{"compound": "B5P2As2Sb", "space_group": "Imm2", "method": "GFN1-xTB (tight binding)", "elastic Debye temperature [K]": 682.1}
{"compound": "Ti", "space_group": "Fm-3m", "method": "PET-OMat-S (machine-learned potential)", "elastic Debye temperature [K]": 352.7, "measured": "Ti (α, A3, P63/mmc): Debye temperature = 415 K"}
{"compound": "wurtzite indium monophosphide", "method": "WC", "elastic Debye temperature [K]": 291.4, "measured": "InP (zincblende, F-43m): Debye temperature = 321 K (300 K)"}
{"compound": "NaRb3H4", "space_group": "Pmmm", "method": "LDA", "elastic Debye temperature [K]": 213.6}
{"compound": "CaMg2As2", "space_group": "P-3m1", "method": "PBEsol", "elastic Debye temperature [K]": 384.4}
{"compound": "barium titanium trisulfide", "space_group": "R3m", "method": "LDA", "elastic Debye temperature [K]": 341.6}
{"compound": "NbRu2Co", "space_group": "P4/mmm", "method": "PBEsol", "elastic Debye temperature [K]": 489.3}
{"compound": "In2GaAlAs4", "space_group": "P-4m2", "method": "r2SCAN", "elastic Debye temperature [K]": 301.3}